DFT results

ScSeS in P-1 | DFT (r2SCAN) | total magnetic moment per atom: 0.00 μB/atom
tetragonal Ni3Pt2Te in P4/nmm, (001) surface, slab: large | DFT (r2SCAN) | r2SCAN-calculated hydrogen adsorption energy ΔE_H: 0.06 eV | *CO adsorption energy ΔE from r2SCAN: -0.05 eV | difference in adsorption energy (H minus CO) at the r2SCAN level: 0.12 eV
CuNiVO4 in Imma | r2SCAN+rVV10 | volume: 10.1 A^3/atom
rhombohedral CuZnTeI in R3m, (10-11) surface | r2SCAN+rVV10 | surface energy γ: 0.44 J/m2
CaCu2SiS4 in I-42m | DFT (r2SCAN) | density: 3.43 g/cc | decomposition energy (negative if stable): 42 meV/atom | E_coh: 4.30 eV per atom
rhombohedral SrMn4(PO4)6 in R-3 | r2SCAN+U | volume: 11.8 A^3/atom
CsSbSe2 in P-1, Sn on Sb's site | derived from HSE06, and from the study of a defect (r2SCAN+rVV10, against HSE06's band edges, with one trapped carrier's self-interaction removed) | depth of the dopant acceptor level from the nearest band edge: 1.07 eV
monoclinic Ca2Ir2Sn in C2/c | DFT (r2SCAN) | total magnetic moment per atom: 0.00 μB/atom
Li5AlO4 in Pmmn | G₀W₀@r2SCAN, before the exciton | one-shot GW bandgap before subtracting the exciton binding energy: 8.40 eV
Pr7O8Te2 in R-3m | r2SCAN+D4 (remark: 4f moments left out) | total magnetic moment per atom: 0.00 μB/atom
cubic Ru3Ge4As3 in Im-3m | r2SCAN+rVV10 | E_form: -0.26 eV per atom
orthorhombic Ni6IrZn3Ga2C in Pmmm | DFT (r2SCAN) | E_form: -0.18 eV per atom
tetragonal CaNd2Al2O7 in I4/mmm | hybrid DFT (HSE06) | E_form: -3.31 eV per atom
Ti8O15 in C2/m, (001) surface | DFT (r2SCAN) | surface energy γ: 0.64 J/m2
monoclinic CaGa4O7 in C2/c, neutral V_O, O-rich chemical potentials | hybrid DFT (HSE06) | ΔE_f: 4.04 eV
CsNi2B2 in Cmcm | DFT (r2SCAN) | volume: 18.4 A^3/atom
orthorhombic MgSn2Sb2 in Cmc21 | r2SCAN+rVV10 | total magnetic moment per atom: 0.00 μB/atom
orthorhombic ErRh3Ge2 in Imma, (101) surface | DFT (r2SCAN) | WF: 4.63 eV
orthorhombic Ca3CrN3 in Cmcm, (010) surface | RPBE | RPBE molecular adsorption energy of N2: -0.52 eV
delafossite CuCoO2 in R-3m | two-component LDA | lifetime of delocalized positrons in the perfect lattice: 128 ps
CaY2ThC5 in P2/m | DFT (r2SCAN) | K_0: 92 GPa
monoclinic NaLa2CoO6 in P21/c | DFT (r2SCAN) | theoretical E_g: 0.50 eV
HgZn3S4 in Pmn21 | r2SCAN+rVV10 | density: 5.26 g/cc | decomposition energy (negative if stable): 18 meV/atom | E_coh: 3.04 eV per atom
trigonal SiB5CP5 in P3m1, (11-21) surface | r2SCAN+rVV10 (remark: may be polar) | surface energy γ: 2.54 J/m2